First-principles data

polar orthorhombic hafnia (Pca21, no. 29), (Sr_Hf–Si_Hf) defect complex by DFT-HSE06 (remark: the host may rearrange around Si_Hf–Sr_Hf(0)) → metastable acceptor level (-/0) above Ev 1.89 eV, metastable acceptor level (-/0) below Ec 4.20 eV
β-silicon nitride, (C_Si–C_Si) defect complex by DFT-r2SCAN (remark: C_Si–C_Si(-4) may not be converged) → metastable transition level (4-/3-) above Ev 3.10 eV
hexagonal lanthana (P-3m1, no. 164), (V_La–Si_La) defect complex by DFT-r2SCAN (remark: the host may rearrange around Si_La–v_La(+1); the host may rearrange around Si_La–v_La(0); Si_La–v_La can rearrange into a lower defect) → metastable donor level (0/+) above Ev 0.64 eV
hafnium silicate (I41/amd, no. 141), (H_i–Y_Hf) defect complex by DFT-HSE06 → metastable acceptor level (-/0) above Ev 6.49 eV, metastable acceptor level (-/0) below Ec 0.75 eV, metastable double acceptor level (2-/-) above Ev 3.76 eV, metastable double acceptor level (2-/-) below Ec 3.48 eV